## Y2BiAlO6 in Fm-3m
PET-OMat-S (machine-learned potential) results
atomic volume: 13.5 Å³ per atom

## InScN2 in P4/mmm
PET-MAD-S 1.6 (machine-learned potential) results
atomic volume: 12.0 Å³ per atom

## Cd2Hg2ZnSe5 in Imm2
LDA results
atomic volume: 26.7 Å³ per atom

## LiBaLaTeO6 in F-43m
LDA+U results
atomic volume: 12.2 Å³ per atom

## Y3Sc4N7 in Cm, -3% biaxial strain in the (001) plane
SevenNet-l3i5 (machine-learned potential) results
atomic volume: 12.5 Å³ per atom

## B1 CaSe
LDA results
atomic volume: 24.3 Å³ per atom

## Co3NiSi8 in R-3m, at 10 gigapascals
PBE results
atomic volume: 12.3 Å³ per atom

## Al3As2Sb in I-4m2
r2SCAN results
atomic volume: 25.0 Å³ per atom